DFT results

Ru2O5 (C2/m), (100) surface, 7.7 Å film by r²SCAN+SOC → workfunction 5.66 eV
RbInPo (No. 11) by BEEF-vdW → N(E) within ~0.4 eV of EF 0.101 states/eV per atom